Computed values

Task: estimate the DFT-HSE06 result for TiVMo2N4 (space group #156).
Answer: electronic DOS in a window of about ±0.2 eV centered on the Fermi energy 0.364 states/eV per atom

Q: What does DFT (LDA) give for ScTiSnN (space group #186)?
A: The electronic DOS in a window of about ±0.2 eV centered on the Fermi energy is 0.498 states/eV per atom.

Q: What does DFT-PBEsol give for Hf2CBi (space group P63/mmc)?
A: The electronic DOS in a window of about ±0.2 eV centered on the Fermi energy is 0.431 states/eV per atom.

Task: estimate the DFT-r2SCAN result for the Ru2NiGeSi2 (110) surface (space group #123) (6.3 Å slab).
Answer: electronic DOS in a window of about ±0.2 eV centered on the Fermi energy 0.459 states/eV per atom

Q: What does DFT-r2SCAN give for the CoNi2InSb (11-20) surface (space group #187) (6.2 Å slab)?
A: The electronic DOS in a window of about ±0.2 eV centered on the Fermi energy is 0.816 states/eV per atom.

Q: What does MS1 give for the Sc2CuGa2 (100) surface (space group #127) (12.9 Å slab)?
A: The electronic DOS in a window of about ±0.2 eV centered on the Fermi energy is 0.736 states/eV per atom.

Task: estimate the DFT-PBEsol result for Zr2Ti2CrN5 (space group I4mm) (remark: not the ground state).
Answer: electronic DOS in a window of about ±0.2 eV centered on the Fermi energy 0.366 states/eV per atom, spin polarization near E_F -6.84 % and maximum local spin moment 2.177 Bohr magnetons

Q: What does DFT-PBEsol give for a (100) film of Zr2AlSi2 (about 8 Å thick (on the ordered crystal's own axes), with Ga for the outermost Al)?
A: The electronic DOS in a window of about ±0.2 eV centered on the Fermi energy is 0.548 states/eV per atom.

Q: What does DFT-PBEsol give for the SmMnSi (100) surface (space group #129) (5.9 Å slab)?
A: The electronic DOS in a window of about ±0.2 eV centered on the Fermi energy is 3.606 states/eV per atom, the spin polarization near E_F is 79.78 % and the maximum local spin moment is 5.691 Bohr magnetons.

Q: What does BLYP give for a (10-11) film of Ba4Au3 (about 9 Å thick, with La for the outermost Ba)?
A: The electronic DOS in a window of about ±0.2 eV centered on the Fermi energy is 0.926 states/eV per atom.

Q: What does MS-PBEl give for the Au2Ag3 (010) surface (space group #43) (10.5 Å slab) (remark: doubtful: a label or description may not fit the structure that was computed)?
A: The electronic DOS in a window of about ±0.2 eV centered on the Fermi energy is 0.298 states/eV per atom.

Q: What does DFT-HSE06 give for the Hf2ZrRhAu2Al3 (010) surface (space group #38) (17.4 Å slab)?
A: The electronic DOS in a window of about ±0.2 eV centered on the Fermi energy is 0.369 states/eV per atom.

Task: estimate the r2SCAN+D3(BJ) result for the SrIrSi (001) surface (space group #198) (6.4 Å slab).
Answer: electronic DOS in a window of about ±0.2 eV centered on the Fermi energy 0.407 states/eV per atom

Task: estimate the DFT-HSE06 result for the (110) surface of Nb2Mo3 (space group P4/mmm) (9.0 Å film).
Answer: electronic DOS in a window of about ±0.2 eV centered on the Fermi energy 0.569 states/eV per atom

Task: estimate the DFT-PBEsol result for the PdAuSn6Sb2 (100) surface (space group #5) (11.6 Å slab).
Answer: electronic DOS in a window of about ±0.2 eV centered on the Fermi energy 0.420 states/eV per atom

Q: What does r2SCAN+SOC give for the (110) surface of Sc4Zr (space group I4/m) (10.1 Å film)?
A: The electronic DOS in a window of about ±0.2 eV centered on the Fermi energy is 1.450 states/eV per atom.